Simulation summary

r2SCAN-D4//ωB97X-D3(BJ) gives the reactant complex of the gas-phase ligand exchange Cu(hfac)(cod) + BH3 → CuH(cod) + BH2OC(CF3)(CHC(CF3)(O)) (singlet; cod: 1,5-cyclooctadiene, hfac: hexafluoroacetylacetonate) (remark: not checked against measurements) an enthalpy at 298 K relative to the separated reactants of -56.4 kJ/mol. PW6B95-D3(BJ)//ωB97X-D3(BJ) predicts that the InCl₃···HN(CH₃)₂ reactant complex on the gas-phase protonolysis pathway to In(N(CH₃)₂)Cl₂ + HCl (S = 0) (remark: not checked against measurements) has an enthalpy at 298 K relative to the separated reactants of -135.3 kJ/mol. ωB97M-V//ωB97X-D3(BJ) predicts that the post-reaction complex of the abstraction WO₂Cl₂ + SiCl₃ → WO₂Cl + SiCl₄ in the gas phase (2S+1 = 2) (remark: not checked against measurements; strong spin-orbit coupling is left out) has an enthalpy at 298 K relative to the separated reactants of -43.3 kJ/mol. PW6B95-D3(BJ)//ωB97X-D3(BJ) predicts that the reactant complex of the gas-phase protolysis NbF5 + PH3 → Nb(PH2)F4 + HF (singlet) (remark: not checked against measurements) has an enthalpy at 298 K relative to the separated reactants of -47.1 kJ/mol. PBE0-D3(BJ)//ωB97X-D3(BJ) gives the TaBr₅···(CH₃)₂NNH₂ reactant complex on the gas-phase protonolysis pathway to Ta(CH₃N(CH₃)NH)Br₄ + HBr (S = 0) (remark: not checked against measurements) an enthalpy at 298 K relative to the separated reactants of -108.7 kJ/mol. PBE0-D3(BJ)//ωB97X-D3(BJ) predicts that the product complex of the gas-phase ligand exchange Ni(CH2CHCH2)Cp + SiH(CH3)3 → NiHCp + Si(CH2CHCH2)(CH3)3 (S = 0) (remark: not checked against measurements) has an enthalpy at 298 K relative to the separated reactants of -21.9 kJ/mol. r2SCAN-D4//ωB97X-D3(BJ) gives the reactant adduct in the vapor-phase ligand-exchange step Ta(CH₃O)₅ + Zn(C₂H₅)₂ → Ta(C₂H₅)(CH₃O)₄ + Zn(C₂H₅)(CH₃O) (S = 0) (remark: not checked against measurements) an enthalpy at 298 K relative to the separated reactants of -48.2 kJ/mol. PW6B95-D3(BJ)//ωB97X-D3(BJ) predicts that the reactant complex of the gas-phase oxidative addition Rh(Me-amd)(CO)2 + N2H4 → Rh(Me-amd)(NH2)2(CO)2 (singlet; Me-amd: N,N'-dimethylacetamidinate) (remark: not checked against measurements) has an enthalpy at 298 K relative to the separated reactants of -15.5 kJ/mol. PW6B95-D3(BJ)//ωB97X-D3(BJ) gives the reactant complex of the gas-phase ligand exchange NbH2Cl3 + SiH4 → NbH3Cl2 + SiH3Cl (singlet) (remark: not checked against measurements) an enthalpy at 298 K relative to the separated reactants of -13.8 kJ/mol. ωB97M-V//ωB97X-D3(BJ) gives the reactant complex of the gas-phase abstraction Rh(cod)Cp + Br → Rh(cyclo[CH2CH2CHCHCH2CHCHCH])Cp + HBr (doublet; cod: 1,5-cyclooctadiene) (remark: not checked against measurements) an enthalpy at 298 K relative to the separated reactants of -102.4 kJ/mol. PW6B95-D3(BJ)//ωB97X-D3(BJ) predicts that the reactant complex of the gas-phase abstraction Sc(Me-amd)3 + OH → Sc(CH3NC(CH3)NCH2)(Me-amd)2 + H2O (doublet; Me-amd: N,N'-dimethylacetamidinate) (remark: not checked against measurements) has an enthalpy at 298 K relative to the separated reactants of -146.0 kJ/mol. PBE0-D3(BJ)//ωB97X-D3(BJ) gives an intermediate complex in the ligand exchange Nb(CH₃)₃F₂ + Al(CH₃)₃ → Nb(CH₃)₄F + Al(CH₃)₂F in the gas phase (singlet spin state, old bonds retained alongside the new) (remark: not checked against measurements) an enthalpy at 298 K relative to the separated reactants of -48.1 kJ/mol. PBE0-D3(BJ)//ωB97X-D3(BJ) predicts that the product complex of the gas-phase protolysis Zr(N(CH3)2)4 + HCl → Zr(N(CH3)2)3Cl + HN(CH3)2 (singlet) (remark: not checked against measurements) has an enthalpy at 298 K relative to the separated reactants of -178.8 kJ/mol. r2SCAN-D4//ωB97X-D3(BJ) gives the reactant complex for gas-phase abstraction from IrH(PF₃)₄ by NH₂ to give Ir(PF₃)₄ and NH₃ (2S+1 = 2) (remark: not checked against measurements; strong spin-orbit coupling is left out) an enthalpy at 298 K relative to the separated reactants of -6.6 kJ/mol. PW6B95-D3(BJ)//ωB97X-D3(BJ) predicts that the product complex of the gas-phase reaction Al(CH3CH(CH3)O)(CH3)2 + Si(OH)3(Si(OH)3) → Al(CH3CH(CH3)O)(Si(OH)3)(CH3) + Si(OH)3(CH3) (singlet; second reactant: a molecular model of an oxygen vacancy, which is an Si-Si bond; surface modeled: silica) (remark: not checked against measurements) has an enthalpy at 298 K relative to the separated reactants of -143.8 kJ/mol. ωB97M-V//ωB97X-D3(BJ) gives the reactant adduct in the vapor-phase ligand-exchange step MoBr₄ + SiH(CH₃)₃ → MoHBr₃ + SiBr(CH₃)₃ (triplet spin state) (remark: not checked against measurements) an enthalpy at 298 K relative to the separated reactants of -40.2 kJ/mol. ωB97M-V//ωB97X-D3(BJ) gives an intermediate complex in the ligand exchange ReF₆ + AlI₃ → ReF₅I + AlFI₂ in the gas phase (2S+1 = 2, both reacting bonds (old and new) present) (remark: not checked against measurements; strong spin-orbit coupling is left out) an enthalpy at 298 K relative to the separated reactants of -22.8 kJ/mol. PBE0-D3(BJ)//ωB97X-D3(BJ) predicts that the gas-phase reactant complex of CoCl₂ + HN(CH₃)₂ -> Co(N(CH₃)₂)Cl + HCl (protolysis) (S = 3/2) (remark: not checked against measurements) has an enthalpy at 298 K relative to the separated reactants of -134.8 kJ/mol. PBE0-D3(BJ)//ωB97X-D3(BJ) predicts that the reactant complex for gas-phase abstraction from RuH₂(PF₃)₄ by NH₂ to give RuH(PF₃)₄ and NH₃ (2S+1 = 2) (remark: not checked against measurements) has an enthalpy at 298 K relative to the separated reactants of -10.4 kJ/mol. ωB97M-V//ωB97X-D3(BJ) gives the reactant complex of the gas-phase protolysis Ta(CH3O)2(NH2)3 + NH3 → Ta(CH3O)(NH2)4 + CH3OH (singlet) (remark: not checked against measurements) an enthalpy at 298 K relative to the separated reactants of -24.5 kJ/mol. ωB97M-V//ωB97X-D3(BJ) predicts that the pre-reaction complex of the gas-phase protolysis RhCl(CO)₂ + CH₃CH₂OH → Rh(CH₃CH₂O)(CO)₂ + HCl (S = 0) (remark: not checked against measurements) has an enthalpy at 298 K relative to the separated reactants of -123.8 kJ/mol. ωB97M-V//ωB97X-D3(BJ) predicts that an intermediate (IM) formed from TiCl₄ and SiHCl en route to the insertion product Ti(SiHCl₂)Cl₃ in the gas phase (off-path singlet with both the original and the newly formed bonds) (remark: not checked against measurements) has an enthalpy at 298 K relative to the separated reactants of -73.3 kJ/mol. PW6B95-D3(BJ)//ωB97X-D3(BJ) gives the reactant complex of the gas-phase abstraction Mo(PhMe)2 + CH3 → Mo(cyclo[C(CH2)CHCHCHCHCH])(PhMe) + CH4 (2S+1 = 2) (remark: not checked against measurements) an enthalpy at 298 K relative to the separated reactants of -6.7 kJ/mol. PBE0-D3(BJ)//ωB97X-D3(BJ) gives the pre-reaction complex of the gas-phase protolysis W(CH₃)₆ + N₂H₄ → W(NH₂NH)(CH₃)₅ + CH₄ (S = 0) (remark: not checked against measurements) an enthalpy at 298 K relative to the separated reactants of -40.1 kJ/mol.